Calculated properties

According to r2SCAN+rVV10, PtTe2 in P-3m1 has a net magnetic moment μ of 0.0 μB per atom. At the r2SCAN level, Sm3AgN in Pm-3m (remark: 4f moments left out) shows a net magnetic moment μ of 0.0 μB per atom. At the HSE06 level, Hf$_2$TiO$_6$ in Pbcn shows a net magnetic moment μ of 0.0 μB per atom. According to r2SCAN, ScZr$_4$N$_5$ in Immm has a net magnetic moment μ of 0.0 μB per atom. According to r2SCAN, Ti$_4$Rh$_3$ in R$\bar{3}$ has a net magnetic moment μ of 0.0 μB per atom. At the r2SCANh level, Li$_{16}$Ta$_{15}$SbO$_{48}$ in Cm shows a net magnetic moment μ of 0.0 μB per atom. At the r2SCAN level, GdCu$_4$In in F$\bar{4}$3m shows a net magnetic moment μ of 0.0 μB per atom. At the r2SCAN level, wolframite-type InVO4 in P2/c shows a net magnetic moment μ of 0.0 μB per atom. According to r2SCAN, Mn$_4$FeCo$_3$ in Immm has a net magnetic moment μ of 0.0 μB per atom. At the HSEsol level, Ba$_8$CrRh$_7$F$_{40}$ in P$\bar{1}$ (remark: the magnetic order is undecided) shows a net magnetic moment μ of 0.1 μB per atom. At the r2SCAN+rVV10 level, Pd$_4$Al in P2$_1$3 shows a net magnetic moment μ of 0.0 μB per atom. At the HSE06 level, Ag$_2$CdSiTeSe$_3$ in P1 shows a net magnetic moment μ of 0.0 μB per atom. According to r2SCAN, SrAg$_2$GeSe$_4$ in I222 has a net magnetic moment μ of 0.0 μB per atom. At the r2SCAN level, In$_2$S$_5$ in P2$_1$/c shows a net magnetic moment μ of 0.0 μB per atom. According to r2SCAN+rVV10, Mg$_2$Ga$_2$O$_5$ in Ima2 has a net magnetic moment μ of 0.0 μB per atom. At the HSE06 level, LiNi$_2$O$_4$ in Imma (remark: the magnetic order is undecided) shows a net magnetic moment μ of 0.1 μB per atom. According to r2SCAN, YNi$_2$Ga$_5$ in Immm has a net magnetic moment μ of 0.0 μB per atom. According to r2SCAN, Ni$_2$Se in P4/nmm has a net magnetic moment μ of 0.0 μB per atom. At the r2SCAN level, Bi7GeRu16O48 in P-31m shows a net magnetic moment μ of 0.0 μB per atom. According to r2SCAN, Ba8Sr8Ca7ZnMo8O48 in F-43m has a net magnetic moment μ of 0.0 μB per atom. At the r2SCAN level, Pd$_5$Au$_2$Ga in I4/mmm (remark: the magnetic order is undecided) shows a net magnetic moment μ of 0.0 μB per atom. According to r2SCAN, LiPd$_2$Ag in I4/mmm has a net magnetic moment μ of 0.0 μB per atom. At the r2SCAN level, Cu$_4$Hg$_8$Ga$_3$RhS$_{16}$ in I$\bar{4}$ shows a net magnetic moment μ of 0.1 μB per atom. According to r2SCAN+rVV10, NiNb4Se8 in P63/mmc has a net magnetic moment μ of 0.1 μB per atom. According to r2SCAN, Mg32TiRh31Si32 in Cm (remark: the magnetic order is undecided) has a net magnetic moment μ of 0.0 μB per atom. According to r2SCAN, TiVMoTe$_4$ in Cm has a net magnetic moment μ of 0.0 μB per atom. At the HSE06 level, beta-lithium gallate shows a net magnetic moment μ of 0.0 μB per atom. According to r2SCAN, Ta$_6$CN in P$\bar{3}$1c has a net magnetic moment μ of 0.0 μB per atom. At the r2SCAN+rVV10 level, AgHg$_2$GaS$_4$ in Pmn2$_1$ shows a net magnetic moment μ of 0.0 μB per atom. At the r2SCAN level, CuHg$_2$AlS$_4$ in I$\bar{4}$2m shows a net magnetic moment μ of 0.0 μB per atom. At the r2SCAN+rVV10 level, PrAuZn in Pnma (remark: 4f moments left out) shows a net magnetic moment μ of 0.0 μB per atom. At the r2SCAN+rVV10 level, RbLuSe$_2$ in R$\bar{3}$m shows a net magnetic moment μ of 0.0 μB per atom.